DFT results

## splitting of the Si–Si linkage in SiH2(SiH3)-SiH3 (a molecular model of silicon) by the combined action of two HF in water, with 3 extra waters treated explicitly, 1 mol L⁻¹ preassembled etchant, direct pathway involving no adduct
ωB97M-V/SMD//B3LYP-D4 results
remark: this method missed its lab check
Eel(reactant complex) − Eel(separated reactants): -20.5 kJ mol⁻¹
electronic energy of the transition state relative to the separated reactants (Si-F forms, Si-Si breaks and 5 H transfers): 73.3 kJ/mol
electronic energy change from the isolated reactants to the product complex: -95.5 kJ mol⁻¹

## gaseous MoOCl(NH2), name: amidochlorooxomolybdenum
binary-encounter-Bethe (BEB) theory on Hartree-Fock orbitals with an ωB97M-V threshold results
remark: not checked against measurements; Hartree-Fock's electronic state may differ from DFT's; a ground state's spin is unsure
peak electron-impact total ionization cross section (TICS): 10.9 Å²
peak position of the electron-impact ionization cross section: 80 eV

## aqueous-phase hydrolysis of the Si-O linkage by H3O⁺ in the Si(OSiH3)(OH)2-OSiH3 cluster representing SiO2, 3 additional explicit water molecules, 1 M etchant, associative mechanism
ωB97M-V/C-PCM//B3LYP-D4 results
remark: this method missed its lab check; the change with temperature is unreliable; probably too high, as the hydronium must stay beside the bond
log₁₀(k_TST/s⁻¹) per bond (80 °C, [etchant] = 1 M): -2.4
log₁₀(k_TST/s⁻¹) per bond (160 °C, [etchant] = 1 M): -1.5

## cation-deficient wurtzite AlN with 2.08% of cation sites vacant to compensate Hf on 6.25% of cation sites, (0001) growth plane, -1% biaxial strain, one quasi-random Al44Hf3N48 simulation cell, free of domain walls
r2SCAN+rVV10 results
clamped-ion piezoelectric coefficient e33: -0.50 C/m²
e33, ionic part: 1.99 C/m²
clamped-ion elastic constant C33: 474 GPa

## zinc(II) selenide [F-43m, no. 216], silver replacing zinc at the intrinsic stacking fault on the (111) plane, charge state -1
r2SCAN meta-GGA results
Bader charge of Ag at the site nearest the fault plane: 0.30 e
shortest interatomic distance from Ag at the site adjacent to the fault plane (closest site): 2.585 Å
Q_Bader(Ag), far from the fault: 0.30 e
shortest bond length of Ag in the bulk-like region away from the fault: 2.591 Å

## SiCH3 on Ru(0001)
optB88-vdW//rev-vdW-DF2 results
remark: the same calculation in rev-vdW-DF2 missed its lab check
formation energy relative to CH4(g), SiH4(g) and H2(g): -1.46 eV

## diamond (carbon), divacancy (V2), charge +1, spin 1/2, about Cs symmetry, nucleus: C with 3 C at 1.49 to 1.51 Å, 2.64 Å from the atom with the most spin
DD-PBE0 on HSE06 geometries results
remark: may be spin-contaminated
carbon-13 contact hyperfine coupling: -76.5 MHz
¹³C anisotropic hyperfine parameter b (A∥ = a + 2b): -26.9 MHz
atomic spin population (Voronoi partitioning): -0.266 electrons

## single gas-phase pair of neutral La and Bi atoms, ΔE = E_pair − ΣE_atom, lowest electronic state identified
scalar-relativistic Hartree-Fock results
remark: not checked against measurements; lacks spin-orbit coupling, which matters here
V(r = 2 Å): 11.27 eV
V(r = 2.2 Å): 4.971 eV
V(r = 2.4 Å): 1.887 eV
V(r = 2.6 Å): 0.487 eV